First-principles data

[r2SCAN+rVV10] orthorhombic Bi3Mg4Na4Sb in Pmc2_1: heat of formation = -0.55 eV atom⁻¹
[PBEsol] Pb2WO5 in Cc: magnetization M = 0.00 μB/atom
[r2SCAN] monoclinic FO2V in Pc, no spin: density = 3.30 g cm⁻³, cohesive energy = 5.44 eV atom⁻¹
[r2SCAN] triclinic Ac2AsN3O4 in P-1: optical permittivity ε_opt = 3.29
[r2SCAN] orthorhombic Al2Cu2LiY in Cmmm: bulk resistivity at room temperature = 18.6 micro-ohm cm
[r2SCAN+rVV10] ReO2F in Cmmm: heat of formation = -1.85 eV atom⁻¹
[r2SCAN+rVV10] orthorhombic BrHOZn in Pna2_1: magnetization M = 0.00 μB/atom
[r2SCAN+rVV10] AcAgO2 in R-3m: magnetization M = 0.00 μB/atom
[Boltzmann equation in PET-MAD, on a structure that the potential relaxed and DFT didn't] orthorhombic K3Sb3Tl2 in Cmcm, temperature: 300: wave-like tunneling fraction of κ_L at room temperature from the Boltzmann transport equation with a machine learning potential = 18 %, four-phonon scattering fraction for heat-carrying phonons at room temperature (BTE, MLIP) = 12 %, Λ_50 at room temperature (phonon BTE, MLIP) = 16.3 nm
[HSE06] hexagonal ordered Mg0.5Hg0.5O in P6_3/mmc: magnetization M = 0.00 μB/atom
[linear response in PBEsol] BaCd2 in Imma: λ_ep = 0.34
[r2SCAN] tetragonal MgNi2Si2 in I4/mmm: volume = 13.8 Å³ per atom